{"compound": "orthorhombic Y2BaTe4", "space_group": "#62", "system": "Y-site vacancy (V_Y), 4c position, (x, y, z) = (0.06, 0.25, 0.39), growth chemical potentials minimizing the defect's E_form", "method": "r²SCAN+rVV10 with HSE06 band edges", "remark": "further charges may be stable", "formation energy with Fermi level at valence band top (charge +1) [eV]": 1.97, "formation energy with Fermi level at valence band top (charge -1) [eV]": 2.71, "formation energy with Fermi level at valence band top (charge -2) [eV]": 3.13, "formation energy with Fermi level at valence band top (charge -3) [eV]": 3.79}